formula; space group; functional; remark; energy of mixing from BaTe and BaS in the Fm-3m structure [meV/atom]
cubic ordered BaTe0.25S0.75; Pm-3m, no. 221; B1WC; doubtful: it includes the strain energy of another functional's geometry; 77.27
Ba4Te3S; Pm-3m; PET-OMAD-S+D3(BJ) (machine-learned potential); -; 60.96